At the r²SCAN with spin–orbit coupling level, Li2MnV2S6 in C2/m shows a magnetic anisotropy constant of 0.041 MJ/m³, a magnetic anisotropy energy of 0.016 meV per magnetic atom, a magnetic anisotropy field of 0.24 T, a magnetic hardness parameter of 0.53 and a bound on the energy product of 37 kJ/m³.
According to r²SCAN with spin–orbit coupling, tetragonal V-Mn-Co compound V5Mn4Co in P4/mmm has a magnetic anisotropy constant of -0.32 MJ/m³ and a magnetic anisotropy energy of -0.026 meV per magnetic atom.
At the r²SCAN with spin–orbit coupling level, orthorhombic V-Rh-Pt compound VRhPt2 in Amm2 shows a magnetic anisotropy constant of 2.11 MJ/m³ and a magnetic anisotropy energy of 0.75 meV per magnetic atom.
According to r²SCAN with spin–orbit coupling, monoclinic Li4MnTaO6 (lithium manganese tantalum oxide) in C2 has a magnetic anisotropy constant of 0.0039 MJ/m³ and a magnetic anisotropy energy of 0.0027 meV per magnetic atom.